Simulation summary

According to DFT-PBEsol, Cu7MgAu6 (Amm2) has a formation energy of -0.07 eV per atom. At the DFT-HSE06 level, GdYCuO4 (Cmcm) (remark: doubtful: it includes the strain energy of another functional's geometry) shows a formation energy of -2.70 eV per atom. According to DFT-HSE06, WZr2Ge2 (P4/mbm) (remark: doubtful: it includes the strain energy of another functional's geometry) has a formation energy of -0.69 eV per atom. At the PET-OMat-S (machine-learned potential) level, Co3MoTi4 (P4/mmm) shows a formation energy of -0.32 eV per atom. According to r2SCAN+D4, Ba2ZnAsSb (P21/m) has a formation energy of -1.08 eV per atom. According to SCAN+rVV10, HgRbF2Br (P2_1/m) (remark: doubtful: it includes the strain energy of another functional's geometry) has a formation energy of -1.84 eV per atom. According to mBEEF, Al2PbS4 (P4/nbm) (remark: doubtful: it includes the strain energy of another functional's geometry) has a formation energy of -1.09 eV per atom. According to DFT (LDA), ZnAgPS4 (I-4) (remark: doubtful: it includes the strain energy of another functional's geometry) has a formation energy of -0.45 eV per atom. At the DFT-HSE06 level, Ag2In2SeTe3 (C2) shows a formation energy of -0.44 eV per atom. According to MACE-MPA-0 (machine-learned potential), Mn2YSi (R3m) has a formation energy of -0.44 eV per atom. According to DFT-HSE06, ZrSr3Ba3O8 (C2/m) has a formation energy of -2.91 eV per atom. According to PET-OMat-S (machine-learned potential), ordered Cd0.75Zn0.25Se (I-42m) has a formation energy of -0.64 eV per atom.